DFT (r2SCAN) predicts that trigonal ordered Mg₀.₅Cd₀.₅S₀.₅Se₀.₅ (P3m1, #156) (remark: without LO-TO splitting) has a highest phonon wavenumber at q = 0 (without LO–TO splitting) of 308 1/cm.
PET-MAD-S 1.6 (machine-learned potential) predicts that monoclinic Al1 Ca1 Zn1 (C2/m, #12) has a bulk modulus B of 52 GPa.
hybrid DFT (HSE06) gives hexagonal Mo3 Pt1 Rh2 (P-6m2, #187) a lowest zone-center optical phonon frequency (negative if imaginary) of 71.95 1/cm.
In experiments on GaSe (phase not stated), the formation enthalpy is -38 kcal/mol (298 K). SOGGA gives gamma-GaSe (R3m) (remark: doubtful: it includes the strain energy of another functional's geometry) a formation energy from the elements of -0.53 eV/atom.
DFT-PBEsol gives orthorhombic ordered AlP₀.₇₅Sb₀.₂₅ (Amm2, #38) a mean atomic volume of 22.4 Å³ per atom.
MS2 predicts that Tl3In5S4 (P3m1) (remark: doubtful: it includes the strain energy of another functional's geometry) has a mixing energy relative to In₂S and Tl₂S in the P-3m1 structure of -8.769 meV atom⁻¹.
DFT-PBEsol gives rhombohedral C1 Ge1 Si8 (R3m, #160) (+0.5% biaxial strain in the (10-10) plane) a density of states within about 0.2 eV of the Fermi energy of 0.092 states/eV per atom, an E_strained − E_unstrained of 0.575 meV atom⁻¹ and an average of the two in-plane principal stresses (tension taken as positive) of 1.010 GPa.
DFT (r2SCAN) predicts that orthorhombic N2 Ta1 V1 (Pmma, #51) has a mean atomic volume of 9.7 Å³ per atom.
DFT (r2SCAN) predicts that monoclinic Cr1 Mg1 O4 (P2₁/c, #14) has an electron effective mass of 4.27 mₑ.
PET-MAD-S 1.6 (machine-learned potential) predicts that rhombohedral B1 In3 P4 (R3m, #160) (remark: without LO-TO splitting) has a highest phonon wavenumber at q = 0 (without LO–TO splitting) of 711 1/cm.
DFT-PBEsol gives tetragonal Ge1 Se2 (I-42d, #122) (+1.5% biaxial strain in the (110) plane) a mean atomic volume of 27.2 Å³ per atom.
DFT-PBEsol predicts that tetragonal Gd1 O1 Se2 Te1 (P4/nmm, #129) has a volumetric mass density of 6.961 g/cc, an average distance from each atom to its closest neighbor of 2.514 angstrom, a lattice parameter a of 4.014 angstrom, a lattice parameter c of 13.59 angstrom and an avg. NN distance at the Gd site (4 neighbors) of 2.295 angstrom.